Pt1 Zn3 (P-6m2)
functional: optB88-vdW
lowest optical phonon frequency at Γ (imaginary shown as negative): 64.05 cm⁻¹